formula  system  method  remark  trap energy ET − EV for the +2/+1 transition, with respect to the a-Si3N4 valence band [eV]  E_CBM(a-Si3N4) − ε(+2/+1) [eV]  trap energy ET − EV for the +2/+1 transition, with respect to the a-SiO2 valence band [eV]  E_CBM(a-SiO2) − ε(+2/+1) [eV]  trap energy ET − EV for the +1/0 transition, with respect to the a-Si3N4 valence band [eV]  E_CBM(a-Si3N4) − ε(+1/0) [eV]
O vacancy near the interface of SiO2 on Si3N4 (model 2)  interface 1, depth 0.6 Å into a-SiO2, 2 silicon neighbors  HSE  one site in one model; a metastable level; this method missed its lab check  0.83  3.61  3.57  3.90  0.64  3.81